Computed values

Crystal, Case, Theory, Remark, ³³S HFC tensor principal component (smallest in magnitude) [MHz], ³³S principal hyperfine coupling constant of intermediate magnitude [MHz], Sulfur-33 hyperfine interaction principal value of greatest magnitude [MHz]
monoclinic HfO2, "titanium–sulfur defect pair (Ti_Hf–S_O), charge +1, spin 1/2, on the O site with 3 Hf at a mean 2.08 Å, about C1 symmetry, nucleus: S with 1 O at 2.27 Å, 1 Ti at 2.32 Å and 3 Hf at 2.49 to 2.87 Å, part of the defect and with the most spin", hybrid DFT (HSE06), this charge is never the stable one; the isotropic part lacks core polarization, -10.7, -11.1, 147